DFT results

| Compound | Space group | Functional | Theoretical smallest direct gap [eV] | measured |
|---|---|---|---|---|
| tetragonal Zn2GeO4 | I-42d | r2SCAN | 2.580 | Zn2GeO4 (R-3): band gap = 4.68 eV |